DFT results

| compound | system | functional | remark | mean initial-state O 1s binding-energy shift (relative to the same atoms without the defect) [eV] |
|---|---|---|---|---|
| amorphous InGaZnO<sub>4</sub> | 12 non-hydroxyl O atoms (those within 4 Å of the defect) at interstitial H (charge +1; as a hydroxyl; nearest metals Ga at 2.5 Å, In at 2.6 Å, In at 2.8 Å, Zn at 2.8 Å and Ga at 2.8 Å) | r²SCAN | not checked against measurements; a learned potential made the glass; without the cell's charged background, about 0.2 eV higher per unit of positive charge | 0.15 |